Computed values

aqueous [Ce(H2PO4)(OH)(H2O)6]²⁺, dodecahedral, singlet, ligand bound by 1 phosphoryl O, protonated at phosphoryl O ×2; ligand, in any protonation state: phosphate by B3LYP-D4/C-PCM with no outer waters → highest harmonic vibrational frequency 3824 cm^-1
[TiOCl₄]²⁻ dianion in the aqueous phase, square pyramidal, singlet by B3LYP-D4/C-PCM with no outer waters → highest harmonic vibrational frequency 960 cm^-1